LC-ωPBE gives a near-interface Ge dangling bond with two O and one Ge back-bonds at GeO2 on Ge(001) (model 2) (1.1 Å into the amorphous GeO2 from interface 1, total charge 0, reaction: Ge• + HCl → Ge-Cl + H) (remark: one path at one site in one model; the released atom ends up bonded, not free; may include a change elsewhere in the stack; the start is hardly a minimum; not checked against measurements) a forward activation energy of 0.10 eV.
RPBE gives near-interface O vacancy in SiO2/Si(001) (0.1 Å into the Si from interface 1, total charge 0, reaction: Si-Si + HF → Si-F + H-Si) (remark: one path at one site in one model; not checked against measurements) a forward activation energy of 1.67 eV, an energy of the transition state relative to the final state of 1.69 eV and a reaction energy, ΔE of -0.02 eV.
RPBE gives an O vacancy near the interface of monoclinic HfO2(001) on amorphous SiO2 (2.2 Å into the amorphous SiO2 from interface 1, total charge 0, reaction: among the atoms of Si-Si + HCl, a step that breaks Si-Si and Cl-H and forms Hf-Cl, Hf-O, Si-Cl, Si-O and Si-H) (remark: one path at one site in one model; a more direct path may be much lower; HSE06 and r2SCAN have different tops; not checked against measurements) a forward activation energy of 1.74 eV and an energy of the transition state relative to the final state of 2.91 eV.
r²SCAN predicts that a regular Si-Si bond near the SiO2/strained-Si0.75Ge0.25(001) interface (lattice-matched in plane to Si) (1.5 Å into the Si0.75Ge0.25 from interface 1, total charge 0, reaction: Si-Si + HF → Si-F + H-Si) (remark: one path at one site in one model; not checked against measurements) has a forward activation energy of 0.11 eV, an energy of the transition state relative to the final state of 1.81 eV and a reaction energy, ΔE of -1.70 eV.
r²SCAN gives a near-interface O vacancy in the nitrided SiO2/4H-SiC system on the polar (0001) and (000-1) faces (0.6 Å into the amorphous SiO2 from interface 2, the C face, (000-1), of 4H-SiC against nitrided SiO2, total charge 0, reaction: Si-C + H2 → Si-H + H-C) (remark: one path at one site in one model; may include a change elsewhere in the stack; the reactants have a lower arrangement; not checked against measurements) a forward activation energy of 1.94 eV and a reaction energy, ΔE of -0.44 eV.
HSE predicts that a regular Si-Si bond near the SiO2/relaxed Si0.25Ge0.75(001) interface (0.7 Å into the Si0.25Ge0.75 from interface 2, total charge 0, reaction: Si-Si + HF → Si-F + H-Si) (remark: one path at one site in one model; not checked against measurements) has a forward activation energy of 1.84 eV, an energy of the transition state relative to the final state of 1.78 eV and a reaction energy, ΔE of 0.05 eV.
HISS predicts that a Si dangling bond (backed by two Si and one Ge, a centre of the Pb family) near the interface of SiO2 on Si0.5Ge0.5(001) strained to Si (0.9 Å into the Si0.5Ge0.5 from interface 1, total charge 0, reaction: Si-H → H in one of that atom's back bonds) (remark: one path at one site in one model; the same calculation in HSE06 missed its lab check) has a forward activation energy of 1.95 eV, an energy of the transition state relative to the final state of 0.15 eV and a reaction energy, ΔE of 1.80 eV.
RPBE predicts that a Si dangling bond (backed by two Si and one O) near the interface of HfSiO4 on Si(001) (0.6 Å into the Si from interface 2, the lower (001) face of Si against HfSiO4, total charge 0, reaction: Si-H + H′2 → Si-H′ + HH′) (remark: one path at one site in one model; the same calculation in HSE06 missed its lab check) has a forward activation energy of 1.90 eV, an energy of the transition state relative to the final state of 1.99 eV and a reaction energy, ΔE of -0.09 eV.